Computed values

## Cu3Sc2AlSiSe8 (P-4)
GGA-PBEsol results
remark: doubtful
harmonic average of the effective mass of holes over crystal directions: 2.556 m_0

## CsICl6 (R-3m)
GGA-PBEsol results
harmonic average of the effective mass of holes over crystal directions: 0.857 m_0
50th-percentile optical transition energy: 4.190 eV

## PbInGaO4 (Imma)
r²SCAN results
harmonic average of the effective mass of holes over crystal directions: 0.880 m_0

## LiTaIrAl (F-43m)
LDA results
harmonic average of the effective mass of holes over crystal directions: 0.260 m_0

## ordered W0.2Mo0.8S0.8Se1.2 (Cm), 2D sheet, 1 layer
rVV10 results
harmonic average of the effective mass of holes over crystal directions: 0.616 m_0

## LiCrBr4 (P2/m), 2D sheet, 1 layer
HISS results
harmonic average of the effective mass of holes over crystal directions: 0.920 m_0
maximum site-projected spin moment: 3.049 Bohr magnetons

## ordered Zr0.5Ti0.5I2 (Cm), 2D sheet, 1 layer
rVV10 results
harmonic average of the effective mass of holes over crystal directions: 2.016 m_0

## RbGeF2Cl (P21/m)
vdW-DF-C09 results
remark: doubtful
harmonic average of the effective mass of holes over crystal directions: 1.290 m_0

## RbNbCl6 (R-3)
LDA results
harmonic average of the effective mass of holes over crystal directions: 7.987 m_0

## CsHgFCl2 (P2_1/m)
GGA-PBEsol results
remark: doubtful
harmonic average of the effective mass of holes over crystal directions: 3.769 m_0

## Cd2MnNbO6 (C2)
GGA-PBEsol results
remark: not the ground state; doubtful
harmonic average of the effective mass of holes over crystal directions: 1.602 m_0

## Cs2PtF4BrCl (I4mm)
GGA-PBEsol results
harmonic average of the effective mass of holes over crystal directions: 1.908 m_0